Computed values

transition-state theory with Eckart tunneling on ωB97M-V//ωB97X-D3(BJ) gives the gas-phase reaction Ru(C2H5)Cp(CO)2 + Si(CH3)(OSiH3)3 → Ru(C2H5)(CH3)(CO)2 + Si(OSiH3)3(cyclo[CHCHCHCHCH]) (second reactant: a molecular model of a methyl; surface modeled: a low-k organosilicate) (remark: not checked against measurements; another of the model's groups binds in the highest saddle, which may lie too low; part of the path wasn't followed, so the barrier may be higher) a log10 of the reaction probability per collision (100 °C, high-pressure limit) of -44.0, a log10 of the reaction probability per collision (200 °C, high-pressure limit) of -36.4, a log10 of the reaction probability per collision (300 °C, high-pressure limit) of -31.4 and a log10 of the reaction probability per collision (400 °C, high-pressure limit) of -27.8.

binary-encounter-Bethe (BEB) theory on Hartree-Fock orbitals with an ωB97M-V threshold gives gaseous GeCl(NMe2) (name: chloro(dimethylamido)germanium) (remark: this method missed its lab check) a peak total electron-impact ionization cross section of 14.3 Å².

r2SCAN + Kubo-Greenwood on PBEsol geometries predicts that randomly placed Mo atoms on Ti sites in TiSi2 in Fddd (11.9 per 100 lattice sites, or 36% of the Ti sites, atoms at rest, averaged over directions) has a residual resistivity of 112 μΩ cm and a residual resistivity per defect concentration of 9.4 μΩ cm per % of sites.

HSE06+D3(BJ)//r2SCAN+rVV10 gives Sb_2 cluster on the clean MgO(100) surface (most favorable adsorption geometry found, cluster unreacted with the surface) (remark: the same calculation in r2SCAN+rVV10 missed its lab check; the flat form isn't level) a binding energy per atom against isolated adatoms (positive if bound) of 1.07 eV, an energy to detach one atom as an isolated adatom of 2.13 eV and a binding energy per atom against free atoms (positive if bound) of 1.96 eV.